Computed values

K3 O4 P1 (Pnma, orthorhombic)
functional: r2SCAN meta-GGA
average volume per atom: 16.8 Å³ per atom

Mn1 V2 (P-3m1, trigonal)
functional: r2SCAN meta-GGA
average volume per atom: 12.8 Å³ per atom

La17 Sc1 Si18 Zn18 (P-62m, hexagonal)
functional: DFT (PBEsol)
density: 5.85 g/cm3
E_compound − E_competing phases: 20 meV per atom
DOS at the Fermi level: 0.86 per eV per atom

MoSi63 (P-43m)
functional: r2SCAN meta-GGA
maximum local magnetic moment: 1.23 Bohr magnetons
saturation magnetisation μ_0M_s: 0.00 T
energetic preference for ferromagnetism over the lowest-lying alternative ordering: -1 meV per magnetic atom

Cr4 Fe2 O15 (C2, monoclinic), (201) slab
functional: r2SCAN+U+rVV10
ionization potential (semilocal DFT): 8.69 eV
EA (semi-local DFT): 6.76 eV

calcite-type AlBO3 (R-3c, rhombohedral)
functional: HSEsol
computed band gap: 7.90 eV

Ca1 Ge1 Ir2 Si2 Y2 (Cmcm, orthorhombic), compare: mixture
functional: BEEF-vdW against the same mixture relaxed again
ΔE vs. competing-phase mixture (BEEF-vdW): 38 meV per atom

Hf6ReZn5 (Cmmm), (010) surface
functional: DFT (PBEsol)
work function Φ: 4.37 eV

Cs1 O6 Ta3 (P63/mcm, hexagonal)
functional: r2SCAN meta-GGA
net magnetic moment μ: 0.00 Bohr magnetons per atom

pyrochlore La2Hf2O7 (Fd-3m, cubic), He_i center
functional: r2SCAN meta-GGA
remark: in a cell of 22 atoms
binding energy Eb of one inserted He atom: -0.92 eV
change in cell volume induced by one extra helium atom: 2.5 Å3

Cu3 Zn14 Zr3 (Im-3, cubic)
functional: r2SCAN meta-GGA
formation energy per atom: -0.24 eV per atom

Lu1 Ru4 Sc2 W1 (R-3m, rhombohedral), (0001) slab
functional: r2SCAN meta-GGA
γ_surf: 2.15 J/m^2